{"formula": "Cd₂Sb₃I", "sg": "C2/c", "xc": "r2SCAN meta-GGA", "electronic permittivity": 10.96}
{"formula": "NaTl2InF6", "sg": "Fm-3m", "xc": "HSE06 hybrid DFT", "volume [Å³/atom]": 16.9}
{"formula": "MgSnS₂", "sg": "I4₁/amd", "xc": "derived from perturbation theory for the dielectric response (r2SCAN)", "largest principal refractive index": 4.51, "mean Born charge of Sn [e]": 5.19}
{"formula": "Mg3Pd2Hg", "sg": "P4/mmm", "xc": "r2SCAN, from the optical spectrum", "plasma energy of the free electrons [eV]": 7.24}
{"formula": "Li₂PtAl", "sg": "F4̄3m", "xc": "r2SCAN, from the optical spectrum", "plasma energy of the free electrons [eV]": 7.56}
{"formula": "Li₄TiO₄", "sg": "Cmcm", "xc": "r2SCAN meta-GGA", "net magnetic moment [μB/atom]": 0.00}
{"formula": "C15 HfZn2", "sg": "Fd-3m", "xc": "r2SCAN meta-GGA", "computed band gap [eV]": 0.00, "observed": "band gap = 0 eV (cubic Laves, MgCu2 type, a metal, no gap)"}
{"formula": "pre-perovskite PbTiO3", "sg": "I4/m", "case": "temperature: 300, bands: hse06, carriers: holes, doping: 19", "xc": "strained cells' levels (r2SCAN, without spin-orbit coupling)", "holes' deformation potential [eV]": 0.6}
{"formula": "Cu2ZnO2", "sg": "C222", "xc": "HSE06 hybrid DFT", "computed least direct gap [eV]": 1.70, "density [g/cm³]": 6.01, "energy above competing phases [meV/atom]": 193}
{"formula": "Zn₂PtO₄", "sg": "P4₁22", "xc": "HSE06 hybrid DFT", "computed least direct gap [eV]": 3.57, "density [g/cm³]": 8.31, "energy above competing phases [meV/atom]": -34}
{"formula": "CsK₂Au₃Bi₂", "sg": "R3̄m", "xc": "HSE06 hybrid DFT", "computed band gap [eV]": 1.20}
{"formula": "KB3O5", "sg": "C2", "xc": "HSE06 hybrid DFT", "computed band gap [eV]": 7.23}